Computed values

HSE06+D3 predicts that tetragonal CuIn2LiTe4 (I-4, no. 82) has a calculated bandgap energy of 1.79 eV.
r2SCAN gives tetragonal CdCuPd2 (P4/mmm, no. 123) a V/N of 15.0 Å3/atom.
r²SCAN+U gives monoclinic Mn3Ni2O8 (C2/m, no. 12) a calculated smallest direct gap of 2.03 eV.
PBEsol, from the optical spectrum gives orthorhombic OSc4 (Cmce, no. 64) (wavelength: 633, thickness: 10) a plasma frequency of the Drude term of 2.45 eV.
DD-r²SCANH with spin-orbit coupling predicts that CuZn2GaS4 (I-4) has a calculated bandgap energy of 2.80 eV.
strained cells' levels (r²SCAN, without spin-orbit coupling) predicts that monoclinic Bi2O2Pb2S3 (C2/m, no. 12) has a deformation potential constant E1 for electrons of 3.5 eV.
HSE06 gives orthorhombic SeSi2 (P21212, no. 18) a calculated bandgap energy of 0.62 eV.
r2SCAN predicts that monoclinic ordered AgTe0.5S1.5 (Cc, no. 9) has a G-modulus of 12 GPa and a Young modulus of 31 GPa.
r2SCAN gives a (110)-oriented monoclinic CuSi2Y surface (C2/m, no. 12) a specific surface energy of 1.29 J/m^2.
HSE06 predicts that rhombohedral Al2Ca3O6 (R-3m, no. 166) has a calculated smallest direct gap of 4.78 eV.
Boltzmann equation in r²SCAN+U predicts that CaMnSiO4 (Pnma) (remark: without scattering by spins) has a κ_lat anisotropy (most conductive over least conductive direction) at room temperature calculated with r2SCAN+U of 1.49, a r2SCAN+U phonon thermal conductivity at room temperature in the direction of poorest heat conduction of 3.59 W/m·K and an orientation-averaged phonon thermal conductivity at room temperature from r²SCAN+U Boltzmann transport calculations of 4.78 W/m·K.
PBEsol gives orthorhombic CRe2SiY (Pnma, no. 62) a heat of formation of -0.51 eV atom⁻¹.
HSE06, of the electrons alone, at long wavelengths predicts that cubic C2N4Si (Pn-3m, no. 224) has a birefringence δ of 0.000 and a refractive index n of 1.557.
r2SCAN gives Ca5Si2N6 (C2/m) a heat of formation of -1.35 eV atom⁻¹.
DD-r²SCANH with spin-orbit coupling predicts that monoclinic Mg3S2Se (Cc, no. 9) has an Eg^dir − Eg (DD-r2SCANH) of 0.00 eV.
DD-r²SCANH with spin-orbit coupling predicts that K2ZnSi2O6 (C2221) has an Eg^dir − Eg (DD-r2SCANH) of 0.00 eV.
Boltzmann equation in PET-MAD, on a structure that the potential relaxed and DFT didn't predicts that cubic Ga2O4Zn (Fd-3m, no. 227) (temperature: 300) has a relative weight of the Wigner coherence term in κ_lat at room temperature (BTE with an ML interatomic potential) of 3.50 %, a four-phonon scattering fraction for heat-carrying phonons at room temperature (BTE, MLIP) of 3.3 %, a phonon mean free path at 50% cumulative lattice thermal conductivity at room temperature (BTE, machine-learning potential) of 117.7 nm, a lattice contribution to the a-axis thermal conductivity at room temperature (MLFF + BTE) of 21.06 W/m·K, a MLIP-BTE κl ∥ b at room temperature of 21.06 W/m·K and a phonon thermal conductivity along the c axis at room temperature from the BTE with an ML potential of 21.06 W/m·K. In the lab, it shows a thermal conductivity of 22.1 W/(m K) (spinel, single crystal, 298 K).
r²SCAN, Reuss's bound at 300 K predicts that GdNi3 (R-3m) has a Reuss bulk modulus KR at room temperature (r2SCAN) of 132.6 GPa.
isotropic Eliashberg theory in r²SCAN gives rhombohedral B6Co2Pr5 (R-3m, no. 166) an isotropic Eliashberg Tc (r2SCAN) of 0.0 K.
r²SCAN, harmonic predicts that monoclinic Rb2S3Si (C2/m, no. 12) (element: Si) has an RMS displacement of Si along one axis at 298 K (r2SCAN) of 0.128 Å.
r2SCAN gives Zr2SiSb3 (P-4m2) a heat of formation of -0.63 eV atom⁻¹.
r2SCAN predicts that tetragonal As2NdPd4 (P42/mnm, no. 136) has a second-largest principal plasma energy ħω_p as a fraction of the largest of 0.63, a solar-weighted absorptance of a planar surface of 41 %, a visible light transmission (VLT) at 10 nm film thickness of 34 %, a −ε′/ε″ (633 nm) of 0.41, a 633 nm reflectivity of 59 % and a difference in %R between polarizations (λ = 633 nm) of 9 points.
optB86b-vdW gives La4Ir2Se (R-3m) a V/N of 29.6 Å3/atom.
r²SCAN+rVV10 predicts that a (103)-oriented tetragonal As2HgSn surface (I-42d, no. 122) has a specific surface energy of 0.57 J/m^2.
a photodiode's simulation (drift-diffusion, with HSE06's gap and AMSET on r²SCAN's bands) gives Cu2ZnSiSe2S2 (C2) (wavelength: 470, thickness: 400, diameter: 20, bias: 0.8, gap: HSE06, bands: semilocal) a PD bandwidth of 23.75 GHz, a quantum efficiency η at λ = 470 nm of 65 %, a bandwidth-efficiency product (BEP) of 15.522 GHz and a saturation photocurrent density of 5738.2 A/cm².
r2SCAN predicts that warwickite BGaMgO4 has a G-modulus of 82 GPa and a Young modulus of 210 GPa.
r²SCAN, for the best-conducting or the mean polarisation gives rhombohedral C3NZr4 (R-3m, no. 166) a photon energy at which the interband ε2 reaches 1 for the best-conducting or the mean polarization of 0.30 eV.
HSE06 predicts that monoclinic CaLaMgO6Ta (Pc, no. 7) has a calculated smallest direct gap of 5.97 eV, a crystallographic density Dx of 6.47 g/cc and a decomposition energy (negative if stable) of -16 meV atom⁻¹.
HSE06 predicts that monoclinic GaTe2Y3 (C2/m, no. 12) has a total magnetic moment per atom of 0.00 μB per atom.
r²SCANh predicts that triclinic ordered Hf0.875Ti0.125O2 (P1, no. 1) has a total magnetic moment per atom of 0.00 μB per atom.
r²SCAN+rVV10 gives a (107)-oriented tetragonal BaO2Y2 surface (I4/mmm, no. 139) a specific surface energy of 0.81 J/m^2.
HSE06 gives δ′-O3SiSr a calculated smallest direct gap of 6.53 eV.